Calculated properties

At the r2SCAN meta-GGA level, BaMgAg (space group P6̄m2) shows an in-plane ρ0 × λ (⊥ c) of 16.93 10⁻¹⁶ Ω m² and a ρλ product along [001] of 25.12 10⁻¹⁶ Ω m².
At the r2SCAN meta-GGA level, Sc₃C (space group R3̄m) shows an in-plane ρ0 × λ (⊥ c) of 12.65 10⁻¹⁶ Ω m² and a ρλ product along [001] of 24.60 10⁻¹⁶ Ω m².